Computed values

| Crystal | Space group | System | Method | Lowest optical phonon at the zone centre (negative if imaginary) [cm⁻¹] | Mean electronic relative permittivity | Long-wavelength refractive index (mean over directions) |
|---|---|---|---|---|---|---|
| Lu₄Ba₃O₉ | #146 | uniaxially strained by +0.75% along [11̄00] | PBEsol | 32.24 | 4.398 | 2.097 |